Calculated properties

We ran LDA on zinc-blende GeC (F4̄3m, No. 216) (remark: doubtful: it includes the strain energy of another functional's geometry) and found that its energy of mixing from Ge and C in the Fd-3m structure is 440.3 meV/atom.